Calculated properties

[PBEsol + Landauer transport] C at the (11-21)[1-100] symmetric tilt grain boundary in hcp Ru, interstitial, 4.77 solute atoms per nm² (remark: the same calculation in r2SCAN missed its lab check on pure metals' clean boundaries): impurity-induced excess boundary resistance (resistance × area) = 0.247 fΩ m², resistance–area product (RA) = 0.645 fΩ m², mean electron reflectivity = 50.2 %, Landauer conductance per unit area = 0.7789 ×10¹⁵ S/m²
[LAK + Landauer transport] Cu substituting for Mo at the (112)[1-10] symmetric tilt grain boundary in C11b MoSi2, 4.89 solute atoms per nm² (remark: the same calculation in r2SCAN missed its lab check on pure metals' clean boundaries; the functionals differ widely on the added resistance; may not be converged; sensitive to the cell, as the crystal has few channels): impurity-induced excess boundary resistance (resistance × area) = 24.2 fΩ m², resistance–area product (RA) = 40.5 fΩ m², mean electron reflectivity = 82.5 %, Landauer conductance per unit area = 0.02035 ×10¹⁵ S/m²
[LAK + Landauer transport] interstitial N at the Σ7 (321)[-111] symmetric tilt grain boundary in CsCl-type RuAl, 3.0 at/nm² of solute (remark: the same calculation in r2SCAN missed its lab check on pure metals' clean boundaries; may not be converged): impurity-induced excess boundary resistance (resistance × area) = 0.14 fΩ m², resistance–area product (RA) = 1.32 fΩ m², mean electron reflectivity = 64.3 %, Landauer conductance per unit area = 0.4866 ×10¹⁵ S/m²
[LAK + Landauer transport] O interstitial at the 48.9° asymmetric Σ51 (1 -4 0)/(-10 -2 7) grain boundary in bcc Mo, 121 sites prescreened with a machine-learned potential, this one at rank 36 from the most stable, 0.81 solute atoms per square nanometre (remark: the same calculation in r2SCAN missed its lab check on pure metals' clean boundaries): impurity-induced excess boundary resistance (resistance × area) = 0.056 fΩ m², resistance–area product (RA) = 1.12 fΩ m², mean reflection coefficient for electrons arriving from the (1 -4 0) grain = 57.7 %, mean reflection coefficient for electrons arriving from the (-10 -2 7) grain = 55.7 %, Landauer conductance per unit area = 0.5056 ×10¹⁵ S/m²
[r2SCAN + Landauer transport] P at the Σ5 (210)[001] symmetric tilt grain boundary in fcc Rh, interstitial, 3.1 solute atoms per nm² (remark: this method missed its lab check on pure metals' clean boundaries; may not be converged): impurity-induced excess boundary resistance (resistance × area) = 0.080 fΩ m², resistance–area product (RA) = 0.389 fΩ m², mean electron reflectivity = 47.8 %, Landauer conductance per unit area = 1.229 ×10¹⁵ S/m²
[LAK + Landauer transport] interstitial N at the asymmetric 52.2° grain boundary (3 -4 0)/(2 -11 10) (Σ75) in fcc Cu, site ranked 2 of 90 from the most stable by a learned potential, 1.04 solute atoms per nm² (remark: the same calculation in r2SCAN missed its lab check on pure metals' clean boundaries; may depend on the cell's size): impurity-induced excess boundary resistance (resistance × area) = 0.11 fΩ m², resistance–area product (RA) = 0.311 fΩ m², mean electron reflectivity = 26.6 %, Landauer conductance per unit area = 0.8555 ×10¹⁵ S/m²
[PBEsol + Landauer transport] Cu substituting for Ni at the Σ9 (221)[1-10] symmetric tilt grain boundary in CsCl-type NiAl, 1.35 solute atoms per nm² (remark: the same calculation in r2SCAN missed its lab check on pure metals' clean boundaries; a lower structure may exist; may not be converged): impurity-induced excess boundary resistance (resistance × area) = -0.040 fΩ m², resistance–area product (RA) = 1.03 fΩ m², mean electron reflectivity = 52.2 %, Landauer conductance per unit area = 0.5089 ×10¹⁵ S/m²
[LAK + Landauer transport] Cl-for-Ni substitution at the (101) twin boundary of MnP-structure NiSi, 0.99 at/nm² of solute (remark: the same calculation in r2SCAN missed its lab check on pure metals' clean boundaries; a lower structure may exist; may not be converged): impurity-induced excess boundary resistance (resistance × area) = -0.060 fΩ m², resistance–area product (RA) = 1.70 fΩ m², mean electron reflectivity = 51.2 %, Landauer conductance per unit area = 0.3016 ×10¹⁵ S/m²
[PBEsol + Landauer transport] C_i at the fcc Ir asymmetric Σ75 (3 -4 0)/(2 -11 10) GB (52.2° misorientation), 160 sites prescreened with a machine-learned potential, this one at rank 2 from the most stable, 0.9 solute atoms per square nanometre (remark: the same calculation in r2SCAN missed its lab check on pure metals' clean boundaries): impurity-induced excess boundary resistance (resistance × area) = 0.019 fΩ m², resistance–area product (RA) = 0.591 fΩ m², mean reflection coefficient for electrons arriving from the (3 -4 0) grain = 55.1 %, mean reflection coefficient for electrons arriving from the (2 -11 10) grain = 54.4 %, Landauer conductance per unit area = 0.9254 ×10¹⁵ S/m²